DFT results

Calculations on the Mg-vacancy pair (Mg_Si–V_O) in alpha-quartz SiO2 (P3_221) (overall spin moment 0 μB when the defect charge is 0, 1 μB when it is -1, metastable arrangement when it is -1) with DFT (r2SCAN) (remark: one vibration describes it poorly; from an extrapolated curve; such values missed their lab check) yield a Huang Rhys factor (charge -1, from the geometry of charge 0) of 170.
Calculations on the Si-vacancy pair (Si_C–V_C) in 4H-SiC (kk configuration on C sites, total magnetic moment 1 μ_B for q = -1 and 0 μ_B for q = -2) with DD-r2SCAN (remark: the same atoms are lower as another defect; it has rearranged away from the named sites; one vibration describes it poorly; such values missed their lab check) yield a Huang Rhys factor (charge -1, from the geometry of charge -2) of 12, an effective phonon energy (charge -1, along the -1/-2 configuration coordinate) of 39 meV, a Huang Rhys factor (charge -2, from the geometry of charge -1) of 25 and an effective phonon energy (charge -2, along the -1/-2 configuration coordinate) of 31 meV.
Calculations on Ge on Si's site next to interstitial H in β-Si3N4 (P63/m) (net spin 0 μB at charge +1 and 1 μB at charge 0) with DFT (r2SCAN) (remark: it has rearranged away from the named sites; one charge is never the lowest (negative U); one vibration describes it poorly; from an extrapolated curve; such values missed their lab check) yield a Huang Rhys factor (charge 0, from the geometry of charge +1) of 76.
With DFT (r2SCAN), we obtain for Te on O's site in wurtzite ZnO (P63mc) (net spin 0 μB at charge +2 and 1 μB at charge +1) (remark: one vibration describes it poorly; one charge would lose its carrier to a band; from an extrapolated curve; such values missed their lab check) a Huang Rhys factor (charge +2, from the geometry of charge +1) of 16 and a Huang Rhys factor (charge +1, from the geometry of charge +2) of 60.
Calculations on a Fe interstitial (Fe_i) in sapphire (Al2O3) (total spin moment of 1 μB in the -1 charge state and 2 μB in the -2 charge state) with DFT (r2SCAN) (remark: one charge is never the lowest (negative U); the spin is unsure; a lower electronic state was found; one vibration describes it poorly; from an extrapolated curve; such values missed their lab check) yield a Huang Rhys factor (charge -2, from the geometry of charge -1) of 48.